Ta2NbAsO10 [Pm], at 10 GPa / DFT-r2SCAN / volume: 12.6 Å3/atom
lithium molybdenum iron phosphide (Li₄MoFe₃P₄) [Amm2] / DFT-PBE / volume: 14.1 Å3/atom
HgZn3S4 [Pm], at 6 GPa / PET-MAD-S 1.6+D3(BJ) (machine-learned potential) / volume: 19.3 Å3/atom
intermetallic WTiRh₃Al₇ [P312] / PET-OMAD-S (machine-learned potential) / volume: 14.6 Å3/atom